Simulation summary

ScRu2 (Fd-3m) was studied in MACE-MPA-0 (machine-learned potential), where its heat of formation equals -0.3 eV atom⁻¹. Within WC, AuBiLi₂ (Cmcm) is found to have a heat of formation of -0.4 eV atom⁻¹. Within MACE-MPA-0 (machine-learned potential), Ni2Cu4In7Sn (Pm) is found to have a heat of formation of 0.0 eV atom⁻¹. ordered Hf₀.₆Ti₀.₄SSe (Cm) was studied in BEEF-vdW, where its heat of formation equals -1.4 eV atom⁻¹.